Simulation summary

When an O atom (bonded to C, and to Ir of the surface) of intact adsorbed acetic acid on Ir(111) with one fcc-bound O atom per four top-layer Ir atoms (2×2 periodicity) (coverage = 0.98/nm2) is calculated with r2SCAN ΔSCF on r2SCAN+rVV10 geometries (remark: at best metastable, as a reacted form is lower), the O 1s core-level binding energy relative to EF (calibrated against one experimental peak) is 532.00 eV.

We ran CCSD(T)//ωB97X-D3(BJ) on gas-phase negative ion formation via e⁻ + WO₂ → WO + O⁻ (remark: not checked against measurements; some of this molecule's thresholds have a large triples correction; a ground state's spin is unsure) and found that its thermochemical onset at 0 K is 5.32 eV.

We ran RPBE//rev-vdW-DF2 on the reaction CHNH* → CH* + NH* on Al-terminated RuAl(100) and found that its activation energy from the adsorbed reactant is 1.54 eV.

We ran r2SCAN ΔSCF on r2SCAN+rVV10 geometries on an N atom (in a molecule with no bond to the surface; bonded to 2 H and C; accepting an H bond from O) of intact adsorbed aniline on hydroxylated α-Al2O3(0001), with 15.3 bridging OH per nm² (coverage 0.73 per nm²) and found that its EB(N 1s) (adsorbate-free surface E_vac = 0, calibrated to one experimental line) is 404.77 eV.

When the Mn_{Ta} defect in cubic TaC (space group Fm3̄m) (rich conditions defined by equilibrium with the elemental solids or by vacancy formation energies falling to zero, other intermetallic or compound phases disregarded) is calculated with optB86b-vdW on r2SCAN geometries (remark: not checked against measurements), the Mn impurity formation energy in the Ta-rich limit, referenced to bulk Mn is 1.55 eV and the Mn impurity formation energy in the C-rich limit, referenced to bulk Mn is 0.95 eV.

We ran PBEsol on a perovskite (CaTiO₃)_8 cell with Y occupying 1 and Nb occupying 1 of the Ti positions (0 K clamped monodomain response, lowest-energy atomic arrangement found, zero-stress geometry in P1, axes apc ≤ bpc ≤ cpc) (remark: the same calculation in r2SCAN+rVV10 missed its lab check; the cell is polar, so this may be a frozen ferroelectric's response; r2SCAN+rVV10 overestimates undoped CaTiO3's permittivity) and found that its minimum principal static relative permittivity is 87.6, its intermediate principal static relative permittivity is 117 and its static relative permittivity εr (maximum principal value) is 198.

We ran HSE06 on r2SCAN geometries on an O atom (bonded to 2 In, 1 Ga and 1 Zn; 3.07 Å from the defect) at an O vacancy holding two H (charge 0; as two H on metals; the missing O was bonded to 2 In and 1 Ga; nearest metals Ga at 1.9 Å, In at 2.0 Å, In at 2.5 Å, Zn at 3.1 Å and Ga at 3.4 Å) in InGaZnO₄ (amorphous, quench rate = 3 K/ps) (remark: such values missed their lab check; a learned potential made the glass) and found that its oxygen-17 quadrupolar coupling C_Q is -2.06 MHz.

When F⁺ fragment ion production via e⁻ + SeOF₂ → SeOF + F⁺ + 2e⁻ in the gas phase is calculated with ωB97M-V//ωB97X-D3(BJ) (remark: not checked against measurements), the thermochemical onset at 0 K is 21.11 eV.

When an isolated neutral Ca–Ir atom pair (CM-frame energies, classical scattering off the repulsive wall of the lowest electronic state found) is calculated with scalar-relativistic MP2 (remark: not checked against measurements; far from CCSD(T), as second order isn't enough), the transport cross-section σtr at E = 100 eV is 4.10 Å² and the transport cross-section σtr at E = 300 eV is 2.66 Å².

We ran PBEsol ΔSCF on r2SCAN+rVV10 geometries on a surface Mo atom (bonded to O and 10 Mo, and to O of the adsorbate; 1.1 Å below the adsorbate-free surface's top heavy atom; one of 2 alike) beside reacted SiMe3(OMe) (split into C3H9Si (on O) and CH3O (on Mo)) on Mo(110) with half a monolayer of O adsorbed at three-fold hollows in a (2×1) pattern (coverage = 0.89/nm2) (remark: its lab check passed, but had no case like this; other products may be lower) and found that its Mo 3d5/2 core-level binding energy relative to EF (calibrated against one experimental peak) is 228.11 eV and its ΔBE(Mo 3d5/2) vs. the substrate peak is 0.21 eV.

We ran r²SCAN on the Nb_{C} defect in zinc-blende SiC (net charge +3, off-centre Nb in the optimised geometry, akin to an interstitial with an adjacent vacancy) and found that its Nb–C distance for the 3 nearest C atoms among the neighbors of Nb and of its initial site is 2.13 Å, its Nb–C stretching force constant for the 3 nearest C atoms among the neighbors of Nb and of its initial site is 10.8 eV/Å², its Nb–Si distance for the 3 nearest Si atoms among the neighbors of Nb and of its initial site is 2.34 Å, its Nb–Si stretching force constant for the 3 nearest Si atoms among the neighbors of Nb and of its initial site is 17.2 eV/Å², its interatomic distance between Nb and the 4th nearest of the silicon atoms neighboring it or its starting position is 3.13 Å and its Nb–Si stretching force constant for the 4th nearest Si among the neighbors of Nb and of its initial site is -0.3 eV/Å².

We ran B2GP-PLYP-D3(BJ)//ωB97X-D3(BJ) on the gas-phase ion-pair formation e⁻ + Te(vinyl) → Te⁻ + C2H3⁺ + e⁻ (remark: not checked against measurements) and found that its thermochemical onset at 0 K is 9.38 eV.

When gas-phase negative ion formation via e⁻ + S(O)H₂ → S(O)H + H⁻ is calculated with CCSD(T)//ωB97X-D3(BJ) (remark: not checked against measurements), the thermochemical onset at 0 K is 1.69 eV.

When D022 Al3Ti(112) roughened by 0.5 monolayer of its own atoms on random lattice sites (averaged over 2 configurations, surface cell area 110 Å²) is calculated with LAK + Boltzmann transport (remark: the same calculation in r2SCAN missed its lab check on pure metals), the 1 − p, with p the Fuchs specularity parameter (0 for specular reflection) is 0.887, the dρ/d(1/t) per surface in the thick-film limit, averaged over transport directions is 22.42 μΩ cm nm, the thickness-normalised excess resistivity Δρ·d for one surface of a thick film, current in the [111̄] direction is 26.29 μΩ cm nm and the thickness-normalised excess resistivity Δρ·d for one surface of a thick film, current in the [11̄0] direction is 18.53 μΩ cm nm.

When the aqueous cleavage of the Si-Sb bond of SiH2(OH)-SbH2 (a cluster model of antimony-doped silicon) by HF (associative attack at 1 molar etchant, with 3 more water molecules included explicitly) is calculated with PBE0-D3(BJ)/SMD//B3LYP-D4 (remark: this method missed its lab check), the Gibbs free energy of association of the separated reactants into the reactant complex at 25 °C is 16.8 kJ mol⁻¹, the G(TS1) − ΣG(isolated reactants) at 25 °C (Si–F bond formation and 2 H transfers) is 55.5 kJ mol⁻¹, the ΔG for forming the first intermediate, an adduct, from the separate reactants at 25 °C is 47.2 kJ mol⁻¹, the relative free energy of the bond-cleaved second intermediate bearing a new group on its center (25 °C, sum of isolated reactants set to zero) is 34.6 kJ mol⁻¹ and the G(product complex) − G(separated reactants) at 25 °C is -55.8 kJ mol⁻¹.

When Cu ad-cluster of 6 atoms on Co(0001) (before reaction with the surface) is calculated with RPBE (remark: the same calculation in r2SCAN+rVV10 missed its lab check), the energy of the heaped or upright form less the flat-lying form is 0.46 eV.

We ran r2SCAN on HSE06 geometries on the Cr_{Ga} defect in monoclinic Ga₂O₃ (charge 0, spin 3/2, on the Ga site with 6 O at a mean 2.00 Å, about Cs symmetry, nucleus: Ga with 4 O at 1.83 to 1.87 Å, 3.34 Å from the atom with the most spin, mean of 2 alike) (remark: the isotropic part lacks core polarization; in a test radical the isotropic part was over 25% off the all-electron value) and found that its gallium-69 contact hyperfine constant is 10.3 MHz and its ⁶⁹Ga anisotropic hyperfine parameter b (A∥ = a + 2b) is 0.80 MHz.

When a polar o-phase (Pca21) HfO₂ (011) film with 8 layers of metal ions and vacuum on both sides (polarization along c, 1 OH⁻ adsorbed on the positive surface and 1 H⁺ on the negative surface per 37 Å² cell) is calculated with one-shot HSE06 on r2SCAN+rVV10 orbitals and geometries (remark: not checked against measurements; sensitive to the arrangement of H; the k-mesh can miss a band edge), the IE (positive polar face) is 7.72 eV, the ionization potential (IP) of the negative polar face is 6.40 eV, the EA (positive polar face) is 2.55 eV, the electron affinity (EA) on the face with negative polarisation charge is 1.23 eV and the theoretical bandgap energy (counting any surface states) is 5.2 eV.

We ran r2SCAN-D4//PBE0-D3(BJ) on the gas-phase reaction GaMe2(NEt2) → GaHMe2 + EtN=CHMe (remark: not checked against measurements) and found that its HTS − H_reactants at 298 K, single step is 129.9 kJ mol⁻¹.

We ran transition-state theory on ωB97M-V//r2SCAN+rVV10 on the reaction N-H* + HfCl4 → N-HfCl3* + HCl at a full inhibitor layer of benzoic acid (bound by PhCOOH + NH2* → C7H5O2* + NH3; 4.3 per nm²) on amorphous Si₃N₄ film surface with NH₂ and NH site densities of 4.3 and 4.3 nm⁻², respectively (1.16 nm² supercell, gas pressure 10 Pa) (remark: not checked against measurements; from a constrained structure, not a true saddle; its edge-sharing tetrahedra may be unusually reactive; one patch of a glass that a learned potential made; the slab has a lower form; with estimated vibrations) and found that its lg(k/s⁻¹) for the reaction starting from the adsorbed state, 250 °C is -17.2.

When AlH2(N(CH3)3) adsorbed on Al/Rh-terminated RhAl(110) is calculated with rev-vdW-DF2, the net Bader charge of the adsorbate is 0.89 e, the adsorbate-induced work function change, one adsorbate per 1.01 nm² is -1.52 eV and the highest harmonic wavenumber of the adsorbate is 3049 cm-1.

When the gas-phase reaction RhCp(CO)(CNMe) → RhCp(CNMe) + CO (CNMe: methyl isocyanide) is calculated with ωB97M-V//PBE0-D3(BJ) (remark: not checked against measurements; a ground state's spin is unsure), the bond dissociation enthalpy at 298 K is 219.0 kJ mol⁻¹, the reaction Gibbs free energy at 298 K and 1 bar is 171 kJ mol⁻¹, the reaction Gibbs free energy at 500 K and 1 bar is 138 kJ mol⁻¹ and the reaction Gibbs free energy at 700 K and 1 bar is 104 kJ mol⁻¹.

When an isolated pair of neutral Na and V atoms (lowest electronic state found, spin-unrestricted) is calculated with scalar-relativistic Hartree-Fock (remark: unlike r2SCAN's), the number of spin-up minus spin-down electrons with the atoms 0.9 Å apart is 4.

We ran rev-vdW-DF2 on r2SCAN+rVV10 geometries on one HCl molecule in Si₃₂P₄O₇₄ model of phosphosilicate glass with one phosphorus atom per eight silicon atoms (at the minimum-energy site of one simulation cell, centre 3.06 Å from the closest atom of the guest-free glass, closest contact H···O = 1.86 Å) (remark: not checked against measurements; the glass is a bond-switching model; for the intact gas, which may also react with the glass) and found that its solution energy (relative to the free gas, negative if bound) is -0.38 eV.